crystal & symmetry & method & result & experiment \\
\hline
NiIr3 & P4/mmm & PBEsol & density 20.01 g/cm³; mean distance to the nearest neighbour 2.606 Å; lattice constant a 2.692 Å; lattice constant c 7.274 Å; mean distance from the Ir site to its 12 nearest neighbours 2.665 Å & - \\
ordered Ga0.5Al0.5N & P3m1 & PBEsol & density 4.741 g/cm³; mean distance to the nearest neighbour 1.909 Å; lattice constant a 3.146 Å; lattice constant c 5.096 Å; mean distance from the Ga site to its 4 nearest neighbours 1.940 Å & - \\
ordered HgSe0.5Te0.5 & R3m & PBEsol & density 7.938 g/cm³; mean distance to the nearest neighbour 2.700 Å; lattice constant a 4.480 Å; lattice constant c 21.94 Å; mean distance from the Hg site to its 4 nearest neighbours 2.745 Å & - \\
L12 Ni3Ge & Pm-3m & PBEsol & density 9.422 g/cm³; mean distance to the nearest neighbour 2.493 Å; lattice constant a 3.526 Å; mean distance from the Ge site to its 12 nearest neighbours 2.493 Å & a = 3.57 Å (ordered Cu3Au type) \\